Relaxed structures from a DFT study of the aqueous cleavage of the Si-C bond of SiF3-C(SiH3)3 (a cluster model of SiC or SiCO) by HF; 3 further explicit waters

They can include metastable forms and fragments. Learned potentials proposed many of the starting structures.

The reactants' complex (1 C, 4 F, 16 H, 3 O and 4 Si atoms, singlet), relaxed in B3LYP-D4 in a continuum of water:
28
pbc="F F F"
F -0.825 -0.744 -2.912
Si -0.517 -0.716 -1.346
F -1.46 -1.835 -0.709
F -1.095 0.678 -0.831
C 1.241 -0.95 -0.964
Si 2.047 -2.208 -2.153
Si 1.499 -1.603 0.811
Si 2.201 0.692 -1.117
F -4.004 1.252 0.875
O -0.507 1.948 2.21
O -2.487 3.136 0.855
O -2.194 -0.224 2.412
H 1.114 -3.331 -2.405
H 3.28 -2.715 -1.506
H 2.39 -1.541 -3.431
H 0.553 -0.942 1.738
H 1.287 -3.07 0.837
H 2.892 -1.292 1.208
H 3.638 0.368 -1.278
H 1.72 1.45 -2.297
H 2.002 1.499 0.111
H -1.67 2.78 1.309
H -0.99 1.09 2.301
H 0.281 1.744 1.684
H -3.382 2.062 0.83
H -2.212 3.371 -0.046
H -2.904 0.135 1.842
H -1.899 -1.035 1.97

The products' complex (1 C, 4 F, 16 H, 3 O and 4 Si atoms, singlet), relaxed in B3LYP-D4 in a continuum of water:
28
pbc="F F F"
F -1.019 -1.881 3.364
Si -0.714 -2.13 1.727
F -0.752 -3.744 1.947
F -0.404 -2.37 0.076
C -0.57 1.166 -0.486
Si -2.398 1.186 -0.923
Si -0.203 2.008 1.15
Si 0.492 1.817 -1.888
F -2.122 -1.405 1.34
O 2.592 -0.874 0.172
O 0.722 -1.268 1.837
O 1.564 -2.057 -1.776
H -2.718 2.414 -1.699
H -2.744 0.009 -1.758
H -3.256 1.186 0.289
H 1.253 1.987 1.444
H -0.925 1.349 2.265
H -0.641 3.428 1.094
H 0.308 3.283 -2.044
H 1.93 1.554 -1.615
H 0.133 1.162 -3.173
H 0.717 -2.246 -1.32
H 1.833 -1.001 0.865
H 2.71 0.082 0.024
H 0.93 -0.929 2.722
H -0.289 0.106 -0.362
H 2.233 -1.305 -0.719
H 1.336 -1.525 -2.555

An intermediate (1 C, 4 F, 16 H, 3 O and 4 Si atoms, singlet), relaxed in B3LYP-D4 in a continuum of water:
28
pbc="F F F"
F -0.6 -1.559 -2.793
Si -0.697 -1.483 -1.103
F -0.897 -3.105 -1.046
F -2.031 -0.522 -1.267
C 1.003 -0.722 -0.876
Si 2.157 -1.243 -2.285
Si 1.771 -1.2 0.785
Si 0.851 1.159 -0.938
F -1.031 -1.473 0.621
O -2.091 0.406 2.063
O -0.272 1.789 3.217
O -3.198 1.638 0.126
H 1.878 -0.503 -3.539
H 3.56 -0.936 -1.901
H 2.075 -2.702 -2.539
H 3.225 -0.893 0.756
H 1.192 -0.437 1.916
H 1.625 -2.653 1.047
H 0.027 1.667 0.184
H 2.203 1.768 -0.838
H 0.235 1.597 -2.216
H -1.651 -0.339 1.564
H -1.355 0.972 2.51
H -2.551 0.979 1.337
H 0.592 1.511 2.869
H -0.341 2.731 2.99
H -2.878 1.05 -0.584
H -2.801 2.504 -0.061
